First-principles data

Calculations on Cu self-diffusion along the Σ17 (410)[001] symmetric tilt grain boundary in fcc Cu with r2SCAN meta-GGA (remark: this method missed its lab check) yield a Cu vacancy formation energy of 0.43 eV and a formation energy of the Cu self-interstitial atom (SIA) of 0.26 eV.